DFT results

compound; symmetry; case; method; remark; result
Al(CH3)Br* dissociation to Al(CH3)* + Br* at the (110) surface of tungsten; -; -; r²SCAN+rVV10//rev-vdW-DF2; "this method puts whole depositions too far uphill; a bond is so stretched that an adsorbate may be little more than its pieces"; reaction energy with each species adsorbed separately -0.38 eV
RhCl(PF3)2 + Al → Rh(PF3)2 + AlCl reaction with all species adsorbed on Rh(211); -; -; r²SCAN+rVV10//rev-vdW-DF2; "the same calculation in rev-vdW-DF2 missed its lab check; a bond is so stretched that an adsorbate may be little more than its pieces; the barrier may be far too high, as the path may not begin at the reactant's lowest pose; only an estimate, as no saddle converged; the slab's lower magnetic state isn't used"; Ea relative to separately adsorbed reactants 0.43 eV
amorphous Al2O3/amorphous InGaZn4O7 heterostructure; -; "O atom (bonded to 4 Zn at 1.93 to 2.28 Å; 1.4 Å into the amorphous InGaZn4O7 from the interface) in a stack"; HSE; one small model of the interface; ground-state intrinsic atomic orbital charge q_IAO of O -1.35 e
alpha-quartz SiO2; #154; magnesium substitutional on silicon, charge -2, atom: O with 1 Si at 1.55 Å and 1 Mg at 1.90 Å, 1.9 Å from the defect; PBEsol ΔSCF on r²SCAN geometries; such values missed their lab check; ΔBE(O 1s) vs. defect-free bulk -4.21 eV
amorphous mixed oxide of indium, gallium and zinc in the atomic proportions 4:2:3; -; "In atom (bonded to 6 O; 3.94 Å from the defect) at an O vacancy holding one H (charge -1; as H on metal; the missing O was bonded to 3 In and 1 Zn; nearest metals In at 1.9 Å, In at 2.2 Å, In at 2.2 Å, In at 2.4 Å and Zn at 2.9 Å)"; HSE06 on r²SCAN geometries; "such values missed their lab check, which had only other elements; a learned potential made the glass; it may ionize in a larger cell; metals trap two of the electrons, and in HSE06 such forms are almost never as stable as charge +1"; indium-115 quadrupolar coupling C_Q -228 MHz
dissociation of adsorbed CH3N(CH3)CH2CH2NCH3 into adsorbed CH3NCH2CHN(CH3)CH3 and H on the Ni/Si-terminated NiSi(111) surface; -; -; r²SCAN+rVV10//rev-vdW-DF2; the same calculation in rev-vdW-DF2 missed its lab check; activation energy from the adsorbed reactant 1.21 eV
gas-phase dissociative ionization e⁻ + NiCl2(thf) → NiCl2⁺ + THF + 2 e⁻; -; thf: tetrahydrofuran; ωB97M-V//ωB97X-D3(BJ); "not checked against measurements; a ground state's spin is unsure; spin-contaminated"; 0 K thermochemical threshold energy 12.44 eV
(0001) surface of β-Si3N4 covered by 6.0 NH2 and 6.0 NH per nm²; -; reaction N-H* + Ta(NMe2)5 → N-Ta(NMe2)4* + HNMe2 (first ligand exchange), cell cross-section 1.50 nm² parallel to the surface; RPBE//r²SCAN+rVV10; "r2SCAN+rVV10 missed its lab check on barriers; includes a rearrangement after desorption"; overall barrier height, largest energy difference between any state and a later, higher one, counting desorption 3.23 eV
dissociation Al(C2H5)(acac)* → Al(C2H5)* + acac* on the Al/Co-terminated CoAl(110) surface; -; acac: acetylacetonate; harmonic transition-state theory on rev-vdW-DF2; "this method missed its lab check on barriers; the saddle has no imaginary mode on a rigid slab; DFT didn't follow the whole path"; base-10 logarithm of the per-site reverse rate constant in s⁻¹ at 300 °C and unit coverages 10.4
bare Cu(111); -; "reaction CoCp2 → C10H9Co* + H* (by C-H scission; CoCp2 = bis(cyclopentadienyl)cobalt) at a full inhibitor layer of butanethiol (bound by BuSH → C4H9S* + ½ H2; 6.1 per nm²), 1.48 nm² cell"; r²SCAN+rVV10; "not checked against measurements; a structure isn't fully relaxed; a surface atom is drawn up, over an unknown barrier; from a constrained structure, not a true saddle; includes a rearrangement of the surface; the inhibitors move aside, over an unknown barrier"; "apparent activation energy relative to the separated reactants 4.14 eV; transition-state energy relative to the adsorbed state 4.47 eV; ETS(inhibited) − ETS(uninhibited), each at its best site 4.26 eV"
the gas-phase abstraction Al(C2H5)3 + CH3 → Al(C2H4)(C2H5)2 + CH4; -; -; ωB97M-V//ωB97X-D3(BJ); -; "ΔHr(T = 298 K) -79.0 kJ/mol; ΔGr at 1 bar and 100 °C -74.3 kJ/mol; ΔGr at 1 bar and 200 °C -73.5 kJ/mol; ΔGr at 1 bar and 300 °C -72.9 kJ/mol; ΔGr at 1 bar and 400 °C -72.2 kJ/mol"
film of SiO2 on (110) Si0.75Ge0.25 fully strained to Si; -; "O vacancy (charge 0; 0.9 Å into the amorphous SiO2 from the interface; nearest its centre are Si at 1.4 Å, Si at 1.4 Å and O at 2.4 Å) in a stack"; PBEsol on HSE06 geometries; "atoms' shifts narrowly missed their lab check; one small model of the interface"; "defect-induced chemical shift of the silicon 2p binding energy (initial state, one atom, lower-valued of 2 environments at 3.3 Å from the defect centre) 0.09 eV; change in Si 2p binding energy on introducing the defect (initial-state model, single atom, higher in value of 2 kinds of site 3.3 Å from the defect centre) 0.24 eV; initial-state O 1s binding energy shift due to the defect, for a single atom 3.5 Å from the defect centre 0.02 eV; mean initial-state O 1s core-level shift (CLS) in binding energy due to the defect for 2 atoms at 3.7 Å from its centre 0.01 eV; mean initial-state O 1s core-level shift (CLS) in binding energy due to the defect for 2 atoms at 3.8 Å from its centre 0.01 eV; initial-state O 1s binding energy shift due to the defect, for a single atom 3.9 Å from the defect centre 0.01 eV"
InGaZnO4 with an amorphous structure; -; O atom (bonded to 2 In and 1 Ga at 1.91 to 2.07 Å), quenched, defect-free, sample ID 5; r²SCAN; "such values missed their lab check; a learned potential made the glass"; "NQCC C_Q for ¹⁷O 6.13 MHz; asymmetry parameter η of the electric field gradient tensor 0.29"
Ge(111), with one H on each top Ge atom; -; etch step (*Ge)3GeF + HF(g) + H2O(g) → (*Ge)2GeF2 + *GeH + H2O(g) (HF breaking the Ge-Ge back bond, with H2O as the proton's relay), 1.25 nm² cell; HSE06-D3(BJ)//r²SCAN+rVV10; its k-points omit Γ, so the gap may be too wide; "calculated thin-slab energy gap before the reaction step, taking surface states into account 1.82 eV; highest occupied orbital energy of the initial slab on the absolute vacuum scale -5.18 eV; vacuum-aligned LUMO level of the starting slab -3.36 eV; calculated E_gap (thin slab, incl. surface states, TS) 1.70 eV; calculated thin-slab E_gap incl. surface states after reaction and desorption of any volatile product 1.89 eV; vacuum-referenced energy of the slab's highest occupied state after reaction and desorption of any volatile product -5.39 eV"
In2O3 with an amorphous structure; -; "O atom (bonded to 4 In; 3.47 Å from the defect) at an O vacancy (charge 0; the missing O was bonded to 4 In; nearest metals In at 1.6 Å, In at 1.8 Å, In at 2.4 Å, In at 2.5 Å and In at 3.7 Å)"; r²SCAN; "not checked against measurements; a learned potential made the glass; with the core hole its sign may differ"; "initial-state oxygen 1s core-electron binding energy minus its mean value in the film without defects 0.01 eV; defect-induced initial-state shift in the O 1s binding energy of the same atom -0.10 eV"
SiC; P63mc; recoiling Si atom, 4H polytype, on one of the polytype's inequivalent sites, bonded to 4 C, 192-atom cell at 0 K, kicked along [0.83 -1 0.17 -0.06], 51° from pointing at a bonded neighbour, on a line that passes 0.6 Å from the C atom 3.6 Å ahead, one trajectory after a recoil of 51.4 eV; r²SCAN molecular dynamics; -; ΔE_pot at 415.77 fs (relative to the pristine crystal) 19.11 eV
wurtzite Al0.67Sc0.33N with substitutional Ca (8.33% of cations) and substitutional O (8.33% of anions); -; zero stress, one Al28Sc16Ca4N44O4 special quasirandom structure (SQS); r²SCAN+rVV10; -; "effective coordination number of nitrogen 3.7; mean bond distance of N to its bonded neighbours 1.960 angstrom; effective coordination number of oxygen 3.2; mean bond distance of O to its bonded neighbours 1.973 angstrom"
gaseous C4F10; -; name: decafluorobutane; r²SCAN-D4//ωB97X-D3(BJ); -; adiabatic ionisation potential (AIP) 11.52 eV
interstitial H in a stack of amorphous Al2O3 between Mo(110) electrodes; -; 9.0 Å from the electrode's outer plane at interface 2, in the amorphous Al2O3, 8.9×10¹³ per cm²; LAK; "one site in one model; a lone defect's would differ; only one void was searched; not checked against measurements"; E^f at EF of the metal electrode, vs. H2 molecules 0.40 eV
gaseous MoCp(CO)2(NO)⁺; -; doublet, cation of: dicarbonyl(cyclopentadienyl)(nitrosyl)molybdenum; ωB97X-D3(BJ); -; "largest ∠C–Mo–N 92 degrees; angle at Mo between the Cp ring center and N 125 degrees"
SiH2(NEt2)2 adsorbed on Si(111), with one CH3 on each top Si atom; -; molecular adsorbate, areal density 0.65 nm⁻²; HSE06-D3//r²SCAN+rVV10; not checked against measurements; electronic adsorption energy ΔE_ads, exothermic negative -0.56 eV
amorphous HfO2 with 6.7 OH per 100 Å² of surface; -; reaction SiH3Me → SiH2Me* + H* (SiH3Me = methylsilane), cell footprint 1.19 nm²; HSE06-D3(BJ)//r²SCAN+rVV10; "not checked against measurements; one patch of a glass that a learned potential made; the product is barely a minimum"; reaction energy before product desorption, relative to the separated reactants 0.09 eV
gas-phase dissociative ionization e⁻ + GaHEt → GaH⁺ + C2H5 + 2 e⁻; -; -; ωB97M-V//ωB97X-D3(BJ); not checked against measurements; 0 K thermochemical threshold energy 9.67 eV
gas-phase dissociative ionization e⁻ + Nb(NtBu)Cl → NbCl + NtBu⁺ (rearranged) + 2 e⁻; -; -; ωB97M-V//ωB97X-D3(BJ); not checked against measurements; 0 K thermochemical threshold energy 11.31 eV